{"compound": "Zr3IrGa5", "space_group": "P-62m", "system": "(10-10) surface, 11.5 Å film", "method": "GGA-PBEsol", "specific surface energy [J m-2]": 1.63}
{"compound": "YScRuAg(110) slab", "space_group": "P4mm", "system": "7.0 Å thick", "method": "HSE", "remark": "doubtful: it includes the strain energy of another functional's geometry", "specific surface energy [J m-2]": 1.42}